First-principles data

rev-vdW-DF2//r2SCAN+rVV10 predicts that Si2H6 adsorbate on non-crystalline Al2O3 with an areal density of 7.2 OH groups per nm² (coverage 0.90 per nm², intact) (remark: not checked against measurements; one small patch, and a learned potential made the glass; the surface is metastable, as it has a lower form) has a ΔE_ads (negative means binding) of -0.55 eV.
ωB97M-V//r2SCAN+rVV10 predicts that WCl6 adsorbed on α-cristobalite SiO2(101) with 2.4 OSiMe3 and 2.4 OH per nm² (coverage 0.61 per nm², intact) (remark: not checked against measurements; one of several forms of this termination) has a ΔE_ads (negative means binding) of -0.54 eV.
RPBE-D3//r2SCAN+rVV10 predicts that HF adsorbed on diamond(100)-(2×1), with one H on each dimer atom (coverage 0.99 per nm², intact) (remark: not checked against measurements) has a ΔE_ads (negative means binding) of -0.12 eV.
RPBE-D3//r2SCAN+rVV10 predicts that (2,4-dimethylpentadienyl)(ethylcyclopentadienyl)ruthenium adsorbed on hydroxylated anatase TiO2(001), with 4.7 terminal OH per nm² (coverage 0.78 per nm², intact) (remark: not checked against measurements; the real surface's reconstruction is left out) has a ΔE_ads (negative means binding) of -1.22 eV.
RPA@PBEsol//r2SCAN+rVV10 predicts that InMe3 adsorbed on amorphous HfO2 with 6.7 OH per nm² (coverage 0.84 per nm², intact) (remark: not checked against measurements; one small patch, and a learned potential made the glass) has a ΔE_ads (negative means binding) of -0.96 eV.
RPBE-D3//r2SCAN+rVV10 gives WF6 on Si0.5Ge0.5(100)-(2×1):Cl, one Cl on every dimer atom (coverage 0.82 per nm², intact) (remark: not checked against measurements; one random arrangement of the alloy) a ΔE_ads (negative means binding) of -0.17 eV.
r2SCAN+rVV10//rev-vdW-DF2 gives NH3 on O/Rh(111) at an O precoverage of 9.9 atoms/nm² (1.01 nm² cell) (remark: the same calculation in rev-vdW-DF2 missed its lab check on clean surfaces; the layer rearranges into a higher form than its reference, and a lower one may exist; the search may have missed a lower arrangement of the layer; the slab's lower magnetic state isn't used) a binding energy to the surface (negative if bound) of -1.38 eV and an adsorption energy relative to that on the clean surface (positive = destabilized) of -0.13 eV.
rev-vdW-DF2 predicts that MoOF3 on O/Mo(110) at an O precoverage of 10.7 atoms/nm² (1.12 nm² cell) (remark: this method missed its lab check on clean surfaces; the layer rearranges into a higher form than its reference, and a lower one may exist; the layer has a lower arrangement that the search missed) has a binding energy to the surface (negative if bound) of -2.63 eV and an adsorption energy relative to that on the clean surface (positive = destabilized) of 1.60 eV.
r2SCAN+rVV10//rev-vdW-DF2 gives CH3Cl/β-Mo2N(001) (mixed Mo/N termination) (remark: the same calculation in rev-vdW-DF2 missed its lab check) a binding energy to the surface (negative if bound) of -0.85 eV and a formation energy relative to CH4(g), HCl(g) and H2(g) of 0.10 eV.
RPBE//rev-vdW-DF2 predicts that adsorbed acacH on Ru(0001) (Hacac: acetylacetone (enol)) (remark: the same calculation in rev-vdW-DF2 missed its lab check) has a binding energy to the surface (negative if bound) of 0.16 eV and a formation energy relative to CH4(g), H2O(g) and H2(g) of 6.28 eV.
HSE06-D3//r2SCAN+rVV10 gives B2H6 on freestanding 1L-MoS2 (coverage 0.72 per nm², intact) (remark: not checked against measurements) a ΔE_ads (negative means binding) of -0.32 eV.
RPBE-D3//r2SCAN+rVV10 predicts that HF adsorption on GaN(0001) covered by NH2 on 0.75 and NH3 on 0.25 of the top Ga atoms (coverage 0.95 per nm², intact) (remark: not checked against measurements; the slab has an unscreened polarization field; at best metastable, as a reacted form is lower in r2SCAN+rVV10) has a ΔE_ads (negative means binding) of -0.42 eV.